First-principles data

[optB88-vdW] 1T-titanium diselenide, isolated sheet, layer count 3: cleaving energy = 0.42 J/m2
[rev-vdW-DF2] 3R-MoSSe (R3m), isolated sheet, 1L nanosheet: cleaving energy = 0.48 J/m2
[r2SCAN+D3(BJ)] rhombohedral ordered GaTe0.5Se0.5 (R3m), isolated sheet, 1L nanosheet: cleaving energy = 0.26 J/m2
[PBE+D3(BJ)] monoclinic H2LiO2P (C2/m), isolated sheet, 1L nanosheet: cleaving energy = 0.23 J/m2
[rev-vdW-DF2] graphite (C) (P63/mmc), sheet, 4 layers (remark: doubtful): cleaving energy = 0.39 J/m2
[SevenNet-0+D3(BJ) (machine-learned potential)] BiSb3Te6 (Cm), sheet, 1 layer: cleaving energy = 0.43 J/m2
[PBE+D3(BJ)] rhombohedral Bi2SSeTe (R3m), isolated sheet, layer count 3: cleaving energy = 0.42 J/m2
[rev-vdW-DF2] tungstenite (tungsten disulfide) (P63/mmc), isolated sheet, layer count 5: cleaving energy = 0.38 J/m2